When LiAl with an amorphous structure (melt-quenched, static structure) is calculated with PBEsol + Kubo-Greenwood (remark: the same calculation in r2SCAN missed its lab check on glasses; a learned potential made the glass), the residual electrical resistivity ρ_res is 138 μΩ·cm.

We ran LDA + Kubo-Greenwood on PBEsol geometries on random vacancies on the Si sublattice of Pt2Si (space group I4/mmm) (6.1 defects per 100 lattice sites, i.e. 18% of the Si sublattice, static lattice, directionally averaged) (remark: not checked against measurements; spin-orbit coupling, which is left out, would probably raise it; even the perfect host changes shape in PBEsol, so it may not keep this structure) and found that its residual (zero-temperature) resistivity is 18.3 μΩ·cm and its residual resistivity per unit defect concentration is 3.0 μΩ cm per % of sites.

We ran r²SCAN + Kubo-Greenwood on PBEsol geometries on random substitution of aluminum by scandium in Al3Sc (space group Pm-3m) (5.8 defects per 100 lattice sites, i.e. 8% of the Al sublattice, static lattice, directionally averaged) (remark: not checked against measurements) and found that its residual (zero-temperature) resistivity is 84.9 μΩ·cm and its residual resistivity per unit defect concentration is 15 μΩ cm per % of sites.

When random vacancies on the Co sublattice of CoAl (space group Pm-3m) (11.8 defects per 100 lattice sites, i.e. 24% of the Co sublattice, static lattice, directionally averaged) is calculated with PBEsol + Kubo-Greenwood (remark: not checked against measurements), the residual (zero-temperature) resistivity is 107 μΩ·cm and the residual resistivity per unit defect concentration is 9.1 μΩ cm per % of sites.

We ran PBEsol + Kubo-Greenwood on random substitution of tungsten by phosphorus in W (space group Im-3m) (defect-to-lattice-site ratio 6.0:100, frozen ions, orientationally averaged) (remark: not checked against measurements; spin-orbit coupling, which is left out, would probably raise it) and found that its residual (zero-temperature) resistivity is 59.5 μΩ·cm and its residual resistivity per unit defect concentration is 9.9 μΩ cm per % of sites.

We ran r²SCAN + Kubo-Greenwood on PBEsol geometries on Cu80P20 with an amorphous structure (melt-quenched, static structure) (remark: this method missed its lab check on glasses; a learned potential made the glass) and found that its residual electrical resistivity ρ_res is 157 μΩ·cm.

We ran r²SCAN + Kubo-Greenwood on PBEsol geometries on Ni2Al3 with an amorphous structure (melt-quenched, static structure) (remark: this method missed its lab check on glasses; a learned potential made the glass) and found that its residual electrical resistivity ρ_res is 115 μΩ·cm.

When random vacancies on the Al sublattice of IrAl (space group Pm-3m) (6.1 defects per 100 lattice sites, i.e. 12% of the Al sublattice, static lattice, directionally averaged) is calculated with PBEsol + Kubo-Greenwood (remark: not checked against measurements; over 15% unsure, as the sampled cells differ; spin-orbit coupling, which is left out, would probably raise it), the residual (zero-temperature) resistivity is 19.5 μΩ·cm and the residual resistivity per unit defect concentration is 3.2 μΩ cm per % of sites.